Computed values

rhombohedral MnZrO$_3$ (space group R$\bar{3}$) | r²SCAN+U | net magnetic moment μ: 0.00 μ_B/atom
tetragonal Sr$_2$Cu$_2$CoO$_2$Se$_2$ (space group I4/mmm) | r²SCAN+rVV10 | net magnetic moment μ: 0.00 μ_B/atom
Na4SnSe4 (space group P-421c) | r2SCAN | net magnetic moment μ: 0.00 μ_B/atom
Ca3Cu2O5 (space group Immm) | r²SCAN+rVV10 | net magnetic moment μ: 0.00 μ_B/atom
tetragonal Sr$_2$HfO$_4$ (space group P4$_2$/ncm) | HSE06 | net magnetic moment μ: 0.00 μ_B/atom
cubic LiPdSn$_2$ (space group Fm$\bar{3}$m) | r²SCAN+rVV10 | net magnetic moment μ: 0.00 μ_B/atom
1T-titanium(IV) selenide | r²SCAN+D4 | net magnetic moment μ: 0.00 μ_B/atom
cubic lanthanum titanium trioxide | r2SCAN | net magnetic moment μ: 0.00 μ_B/atom [measured: LaTiO3 (phase not stated): saturation moment per atom 0.0014 μB (4.2 K, weak ferromagnet)]
monoclinic AgZn$_4$ (space group P2$_1$/m) | r2SCAN | net magnetic moment μ: 0.00 μ_B/atom
orthorhombic magnesium ditantalate (space group Pbcn) | r2SCAN | net magnetic moment μ: 0.00 μ_B/atom
CaMnSi2O6 (space group C2/c) | r²SCAN+U+rVV10 | net magnetic moment μ: 0.00 μ_B/atom
Ti8C4O3 (space group C2/m) | r2SCAN | net magnetic moment μ: 0.00 μ_B/atom